Computed values

With HSE06, we obtain for a neutral Sn vacancy (VSn) (site 1 of 2) in monoclinic SnSi₂Ge₃ [Pm] (relative to the pure elements, supercell of 24 atoms) (remark: doubtful: it includes the strain energy of another functional's geometry) a formation enthalpy of 2.89 eV.
With r²SCAN, we obtain for β-CrRbCl₃(100) surface (6.0 Å thick film) (remark: not the ground state) a magnetic moment of 0.80 μB per atom.
With BEEF-vdW, we obtain for the (110) surface of PtPdTe4 [C2/m] (11.9 Å film) a DOS within ~0.2 eV of EF of 0.468 states/eV per atom.
Calculations on trigonal Mo₃W₂Nb₄(112̄0) surface [P3̄m1] (4.5 Å thick film) with HSE06 yield a work function of 4.47 eV.
With PET-OMat-S (machine-learned potential), we obtain for substitutional Rh on the Ga site (RhGa) in beta-gallium(III) nitride (1/16 substitution) an energy of substitution of 4.45 eV.
Calculations on a neutral interstitial H atom (Hᵢ) in monoclinic SnSrGeO₅ [C2/c] (calculated in a cell of 32 atoms) with HSE06 yield a calculated max. energy gap near EF of 4.004 eV and a calculated E_gap (HOMO-LUMO) of 0.000 eV.
Calculations on substitutional I on the Te site (ITe) in tetragonal Al₃AgAs₂Te₂ [P4̄m2] (1/8 substitution) with r²SCAN+D3(BJ) yield a calculated max. energy gap near EF of 1.124 eV and a calculated E_gap (HOMO-LUMO) of 0.000 eV.
Calculations on substitutional O on the N site (ON) (site 2 of 3) in α-triphosphorus pentanitride [C2/c] (1/20 substitution) with PBEsol yield a net μ_spin per cell of 1 μB and a max. atomic spin moment ms of 0.162 μB.